Calculated properties

Crystal  Space group  Case  Method  Remark  Result
Al(N(CH3)2)(Me-amd) adsorbed on Al-terminated Ni2Al3(10-11)  -  Me-amd: N,N'-dimethylacetamidinate  RPBE//rev-vdW-DF2  the same calculation in rev-vdW-DF2 missed its lab check  ΔE_form (ref. Al(s), CH₄(g), NH₃(g), H₂(g)) 5.80 eV
interface-adjacent O vacancy for o-HfO₂(100) on a-SiO₂  -  3.0 Å inside o-HfO₂ from interface #2, site with 4 Hf neighbours  r²SCAN  one site in one model; the defect moves or rebonds away from this site; a nearby site is lower; a lower state of another sort isn't counted; the same calculation in HSE06 missed its lab check  thermodynamic transition level (+2/0) with respect to the valence band maximum of orthorhombic HfO₂ 3.21 eV
shorted FeCAP made of (001)-oriented Pca21 Hf₀.₅Zr₀.₅O₂ and (100)-oriented, oxygen-terminated RuO₂ electrodes  -  8 cation planes thick, ordered alloy, rutile RuO2 strained to fit the film, abrupt single-domain model, polarization counted from cubic fluorite, with 1/2 O removed and 1/2 F added for each outermost cation at its top interface, at the top electrode  TASK on r2SCAN+rVV10 geometries  the same calculation in r2SCAN+rVV10 missed its lab check; an electrode reconstructed; sensitive to spin; includes any change in the interface's bonding  ΔΦB for electrons (P away from electrode − P toward electrode) 1.07 eV
(110) facet of CoF₂  -  reaction Co* + F* + Hhfac(g) → Co(hfac)* + HF(g) at a top Co atom (originally bonded to 5 F), surface area of 1.25 nm² per cell  HSE06-D3(BJ)//r2SCAN+rVV10  not checked against measurements  reaction energy for uptake of the ligand -0.51 eV
gallium zinc oxide (amorphous, 1 Ga per 1 Zn)  -  O atom (bonded to 2 Ga and 1 Zn; 3.15 Å from the defect) at interstitial H (charge -1; as a hydroxyl; nearest metals Zn at 2.2 Å, Zn at 2.3 Å, Zn at 2.4 Å, Zn at 2.5 Å and Zn at 2.8 Å)  HSE06 on r2SCAN geometries  such values missed their lab check; a learned potential made the glass; metals trap two of the electrons; includes a lasting rearrangement of the glass  ¹⁷O C_Q 5.57 MHz
indium zinc oxide (amorphous, 1 In per 5 Zn)  -  Zn atom (bonded to 4 O; 3.60 Å from the defect) at an O vacancy (charge 0; the missing O was bonded to 1 In and 3 Zn; nearest metals Zn at 1.6 Å, Zn at 2.1 Å, Zn at 2.3 Å, In at 2.6 Å and Zn at 3.3 Å)  r²SCAN  such values missed their lab check; a learned potential made the glass  C_Q(⁶⁷Zn) 18.1 MHz; EFG asymmetry parameter η 0.73
trigonal SiO₂  No. 152  (101̄0) face, α-quartz structure, 17.0 Å slab, relaxed in the 1×1 cell, a corrugated cut whose sides interlock by 1.15 Å, with O outermost on both sides, on one of the slab's two faces, for the Si atom 2.12 Å below the outermost atom  r²SCAN  the slab may have begun to change phase, so it may depend on the thickness; may depend on the slab's thickness  atomic displacement along the outward surface normal from the bulk-truncated position -0.17 Å; magnitude of the lateral shift from the unrelaxed bulk position 1.94 Å; net Bader charge 3.26 e; minimum Si-O distance 1.623 Å
In₂O₃(111) (bixbyite, Ia-3, fluorinated surface, 3.4 F/nm²)  -  ligand transfer F* + AlCl(CH3)2 → CH3* + AlFCl(CH3), which hands CH3 to a top In atom (originally bonded to 3 O and 3 F; already with 2 CH3 in place of as many F; already 2.7 Å from its original site), surface area of 1.78 nm² per cell  transition-state theory on ωB97M-V//r2SCAN+rVV10  r2SCAN+rVV10 missed its lab check on barriers; the barrier may be largely the molecule's release from another site; the products lie above the transition state; the reagent may bind far more strongly at the surface's O  log10 k (k in s⁻¹) at 150 °C, starting from the adsorbed state -6.7; log10 k (k in s⁻¹) at 250 °C, starting from the adsorbed state -3.1; log10 k (k in s⁻¹) at 350 °C, starting from the adsorbed state -0.6
oxidative attack of H₂O₂ together with HF on the Si–Si bond of the silicon model cluster SiH(OH)₂-SiH₃ in water  -  stepwise oxidation by 1 molar preassociated etchant with 3 added explicit waters  ωB97M-V/C-PCM//B3LYP-D4  this method missed its lab check; the change with temperature is unreliable  lg(k/s⁻¹) per bond from Eyring theory at 80 °C and c(preassociated etchant) = 1 mol/L -2.6
reaction Ni(Me-amd)2* → Ni(CH3NC(CH3)NCH2)(Me-amd)* + H* on Al/Ni-terminated NiAl(110) precovered with 21.9 Ni per nm²  -  1.64 nm² cell, Me-amd: N,N'-dimethylacetamidinate  RPBE//rev-vdW-DF2  the surface itself rearranges; may include the slab's own magnetism; the program warned about an electronic state  transition-state energy relative to the adsorbed reactant 0.83 eV
indium gallium oxide (amorphous, 1 In per 5 Ga)  -  O atom (of those within 4 Å) whose 1s level changes most at an O vacancy (charge 0)  LAK with a full core hole on r2SCAN geometries  such values missed their lab check; a learned potential made the glass; some sites include a lasting rearrangement of the glass  mean E_onset at the O K edge (11 sites bonded to 1 In + 2 Ga, threshold 0.25 Mb, broadening 1 eV, calibrated to expt. ZnO peak) 532.02 eV; O K-edge XAS centroid (528–548 eV, 1 eV broadening, calibrated to the measured ZnO peak, averaged over 32 sites) 538.74 eV; min E_centroid across 32 sites for O K-edge XAS (528–548 eV, 1 eV broadening, calibrated on the measured ZnO peak) 538.15 eV; center of gravity of the O K-edge absorption spectrum between 528 and 548 eV (broadened by 1 eV, calibrated against the measured peak of ZnO, highest of 32 sites) 539.28 eV; O K-edge NEXAFS centroid variability between sites (1 SD, n = 32) 0.25 eV; O K-edge XAS centroid (528–548 eV, 1 eV broadening, calibrated to the measured ZnO peak, averaged over the 4 O sites bonded to 2 Ga) 538.70 eV
Zr at the Rh(111)/α-quartz SiO₂(0001) coincidence interface with O-terminated SiO₂  -  1 solute per 0.81 nm², 13:4 surface unit cell match, twist angle 13.9°, SiO₂ strain -1.5% and -1.5%  r²SCAN  this method missed its lab check; an idealized interface, with no sites tried inside the SiO2; the host has moments that may be an artifact; the fracture surfaces are metastable; the bare oxygen-rich face may have a lower form  free-surface minus interface segregation energy per solute atom (Rice-Wang, negative = embrittling), with the solute on the Rh fracture surface 3.03 eV; change in work of separation per unit area (solute on the Rh fracture surface) 0.60 J/m²
initially bare Cu(111), then modified (added O: 4.6 per nm²)  -  recoil ejection of Cu from the surface, kick along the outward normal to the Cu atom, which has 9 Cu-Cu and 1 Cu-O bonds to the surface and lies 1.10 Å below the highest atom, 0.66 nm² cell at 0 K, one trajectory after a recoil of 6.947 eV  r2SCAN molecular dynamics  -  out-of-plane kinetic energy of the copper atom at 104.3 fs 1.40 eV; out-of-plane kinetic energy of the copper atom at 134.3 fs 0.52 eV
gaseous CoS2  -  name: cobalt disulfide  G0W0@ωB97X-D3(BJ)//ωB97X-D3(BJ)  not checked against measurements; a ground state's spin is unsure  binding energy of occupied level 13 counted down from the HOMO, degenerate levels counted once 13.2 eV; binding energy of occupied level 14 counted down from the HOMO, degenerate levels counted once 13.8 eV; binding energy of occupied level 15 counted down from the HOMO, degenerate levels counted once 14.2 eV; binding energy of occupied level 16 counted down from the HOMO, degenerate levels counted once 14.4 eV; binding energy of occupied level 17 counted down from the HOMO, degenerate levels counted once 20.2 eV; binding energy of occupied level 18 counted down from the HOMO, degenerate levels counted once 20.7 eV
vapor-phase conversion of TiBr₄ and GeH₄ into TiHBr₃ and GeH₃Br by exchange of ligands  -  -  transition-state theory with Eckart tunneling on ωB97M-V//ωB97X-D3(BJ)  not checked against measurements  log10 k at 100 °C (high-pressure limit, k in cm³ molecule⁻¹ s⁻¹) -32.1; log10 k at 200 °C (high-pressure limit, k in cm³ molecule⁻¹ s⁻¹) -27.9; log10 k at 300 °C (high-pressure limit, k in cm³ molecule⁻¹ s⁻¹) -25.2; log10 k at 400 °C (high-pressure limit, k in cm³ molecule⁻¹ s⁻¹) -23.3
GaN  -  Al–Zn complex (Al_Ga–Zn_Ga), charge 0, spin 1/2, about C1 symmetry, nucleus: Ga with 4 N at 1.95 Å, 5.04 Å from the atom with the most spin  HSE06  -  N↑ − N↓ in the atom's Voronoi cell 0.002 electrons; l = 0 projected spin population in the atom's PAW sphere -0.001 electrons; Np↑ − Np↓ in the atom's PAW sphere 0.003 electrons; d-orbital spin population in the atom's PAW sphere 0.002 electrons
CHOH adsorbed on Mo(110) precovered with 7.1 CO per nm²  -  1.12 nm² cell  RPBE//rev-vdW-DF2  the same calculation in rev-vdW-DF2 missed its lab check on clean surfaces  formation energy relative to CH₄(g), H₂O(g) and H₂(g) 2.16 eV
HfOF₂ in the amorphous phase  -  reaction Hf* + F* + SiI4(g) → HfI* + SiFI3(g) at a top Hf atom (originally bonded to 6 F), surface area of 1.39 nm² per cell  ωB97M-V//r2SCAN+rVV10  not checked against measurements; one site of one small amorphous model  reaction energy for uptake of the ligand -0.14 eV
Sb₂Te₃  -  primary Te recoil, tetradymite structure, 6-fold coordinated by Sb, 140-atom supercell at 0 K, r2SCAN+rVV10 lattice constants, recoil ~3° from [101̄0] and 36° from a bond direction, impact parameter 1.9 Å with the Sb atom 2.6 Å ahead, single trajectory at 10.9 eV recoil energy  HSE06 on r2SCAN geometries  not checked against measurements  stored energy of the relaxed damage 0.97 eV
glassy Na₂Si₂O₅  -  one N2 molecule, at one cell's bottleneck, in a ring of 3 Na, 3 Si and 6 O atoms, centred 1.04 Å from the nearest atom of the undisturbed glass, closest contact N to Na 2.43 Å  PBE0-D3(BJ) on r2SCAN+rVV10 geometries  not checked against measurements; a learned potential made the glass; bonds of the glass change; a lower path may be missing  activation energy for permeation, from the gas phase to the top of the easiest path through the glass 1.58 eV; overall diffusion barrier along the optimal minimum-energy path (MEP) through the glass, referenced to the lowest-energy site 1.69 eV
layered hexagonal ZnO doped with 25 cat% Be, held flat  -  on a wurtzite-phase (0001) template at +1% epitaxial strain, single quasirandom Zn₃₆Be₁₂O₄₈ supercell  LDA  not checked against measurements  unit-cell edge length a 3.085 Å; cell length c 4.844 Å
orthorhombic HfO₂  No. 29  Ti–H complex (Ti_Hf–Hᵢ), lowest-energy configuration for each charge state  DD-r2SCAN  the supercell may bias an open shell's anisotropy; not checked against measurements  min eig(Pij), elastic dipole tensor, q = -2, EF − E_VBM = 0 (positive for expansion) -2.5 eV; P2 (principal elastic dipole components ordered P1 ≤ P2 ≤ P3, positive = expansive), q = -2, EF = E_VBM 7.0 eV; largest elastic dipole eigenvalue at charge -2, Fermi energy at the valence-band maximum (positive if the lattice expands) 10.4 eV
a shorted capacitor of polar (Pca21) ZrO2 (001) between Ti-ended TiC(111) electrodes  -  8 cation planes thick, rock-salt TiC strained to fit the film, abrupt single-domain model, polarization counted from cubic fluorite  TASK on r2SCAN+rVV10 geometries  the same calculation in HSE06 missed its lab check; the film became distorted at an interface  EC − EF at the interface that the polarisation points away from 0.61 eV; EC − EF at the interface that the polarisation points towards 0.45 eV; hole SBH at the interface on the tail side of the polarization vector 4.49 eV; depth of the valence-band maximum below the electrode Fermi level (P toward the interface) 4.66 eV
Ge(100)-(2×1):H with one H per dimer atom  -  etch step (*Ge)2(*GeH)Ge• + CCl4(g) → (*Ge)2(*GeH)GeCl + CCl3(g) (the dangling bond taking Cl from CCl4), simulation cell of 1.28 nm²  r2SCAN+rVV10  -  ZPE correction to Ea (adsorbed state → TS) -0.01 eV; zero-point correction to the barrier measured from the separated reactants -0.01 eV; zero-point contribution to the adsorption energy of the reactant 0 eV; zero-point vibrational energy (ZPVE) correction to the reaction energy, with reactants and products at infinite separation -0.02 eV
AlN  -  Ge–vacancy complex (Ge_Al–Va_Al), charge 0, spin 1, about C1 symmetry, nucleus: Al with 4 N at 1.87 to 1.91 Å, 4.6 Å from the atom with the most spin  r2SCAN on HSE06 geometries  -  aluminum-27 nuclear quadrupole coupling eQV_zz/h 4.74 MHz; N↑ − N↓ in the atom's Voronoi cell -0.002 electrons
reaction SiH4* + Cl* → SiH3* + HCl* on Si-terminated MnP-type RhSi(011) (axes b < a < c) precovered with 8.8 Cl per nm²  -  in-plane cell area 1.58 nm²  harmonic transition-state theory on RPBE//rev-vdW-DF2  DFT didn't follow the whole path  log10 of the forward rate coefficient in s⁻¹ per surface site at 200 °C, for unit coverages of the reactants -5.3; log10 of the forward rate coefficient in s⁻¹ per surface site at 300 °C, for unit coverages of the reactants -2.5; log10 of the forward rate coefficient in s⁻¹ per surface site at 400 °C, for unit coverages of the reactants -0.6; base-10 logarithm of the per-site reverse rate constant in s⁻¹ at 300 °C and unit coverages 1.1
diffusion of the interstitial O along the coincidence interface of NiAl(110) with N-terminated wurtzite AlN(000-1)  -  8:11 lattice match, 12.4° rotation, strains of 3.7% and -2.7% in AlN  PBEsol  the same calculation in r2SCAN missed its lab check; an idealized interface; some host atoms leave their sites in the lowest form  migration energy barrier in the [001] direction 2.04 eV; migration energy barrier in the [11̄0] direction 1.30 eV; lowest activation energy for migration along the boundary minus that in the bulk 1.14 eV; migration barrier in the easiest direction minus the bulk's, plus the segregation energy -1.61 eV
cubic AlSb  No. 216  primary Al recoil, 15.7 eV PKA bonded to 4 Sb, 144-atom supercell, 0 K, recoil along [1 1 0.17], 28° from the direction to a bonded neighbor, impact parameter 0.5 Å relative to the Al atom 4.3 Å ahead, single trajectory  r2SCAN molecular dynamics  -  final number of aluminum vacancies (V_Al) 0.00; final number of antimony vacancies (V_Sb) 0.00; total number of atoms left in interstitial, off-lattice or antisite positions 2; number of same-species replacements 1; final PKA displacement 4.3 Å
O vacancy near the interface between amorphous Al₂O₃ and monolayer MoS₂, Al₂O₃ on top  -  within amorphous Al₂O₃ at 6.3 Å from interface 2, bonded neighbors of site: 3 Al, EF − EV(monolayer MoS₂) = 0, vs. molecular O₂  r2SCAN+rVV10  one site in one model; includes a wider rearrangement of the stack; not converged with the cell's size; a lower structure may be missing; not checked against measurements  formation energy of the +2 charge state -0.13 eV
C-type Y₂O₃  -  Sc substituting for Y (Sc_Y), at the Y site with 6 O neighbors (average distance 2.28 Å), spin moment 1 μB in the +1 charge state and 0 μB in the 0 charge state  DD-r2SCAN  such values missed their lab check  effective vibrational energy ħΩ of the charge +1 state along the +1/0 configuration coordinate 32 meV; ΔE_rel at q = 0, initial geometry q = +1 1.46 eV; Huang–Rhys factor for lattice relaxation after the charge-state change +1 → 0, evaluated in charge state 0 35; effective vibrational energy ħΩ of the charge 0 state along the +1/0 configuration coordinate 37 meV; full width at half maximum of the emission band at 0 K for electron capture at charge +1 0.59 eV
solid Lu(C14H26NO2)3 (C14H26NO2 has SMILES COCCN=C(C=C([O-])C(C)(C)C)C(C)(C)C)  -  molecular solid, space group: P21/c, formula units per primitive cell: 4, packing: hypothetical, from the Er analog  rev-vdW-DF2  -  volumetric mass density 1.304 g/cm³; length of the unique-axis lattice vector 26.904 Å
a-InGaZnO (In:Ga:Zn = 1:3:6)  -  Ga atom (bonded to 4 O at 1.79 to 1.88 Å), defect-free, melt-quenched sample 7  r2SCAN with semicore states  such values missed their lab check; a learned potential made the glass  C_Q(⁷¹Ga) -18.1 MHz